First-principles data

Crystal; Symmetry; Case; Functional; Remark; Result
Mg2Al4Ti2SO11; P1; middle pair; DFT-HSE06; doubtful: the cells may differ in a second way, such as a distortion that only some of them made, so their differences needn't come from the stated change; "computed widest gap near the Fermi level 4.402 eV; computed gap between filled and empty levels 4.402 eV; interaction energy of the pair (negative for attraction) -0.277 eV"
Ca3MgAg2; #123; -; HSE03; -; density of states within about 0.4 eV of the Fermi level 0.649 states/eV per atom
RhPtNi2; I-4m2; -; MACE-MPA-0 (machine-learned potential); -; "elastic constant C44 112.9 GPa; Poisson's ratio (Hill average) 0.323; longitudinal speed of sound in a polycrystal 5.166 km/s; transverse speed of sound in a polycrystal 2.642 km/s; elastic Debye temperature 373.4 K"
ordered Sn0.3125Ge0.125Si0.5625; #1; -; DFT-PBEsol; -; "lattice constant a 4.032 Å; lattice constant b 7.191 Å; lattice constant c 14.01 Å"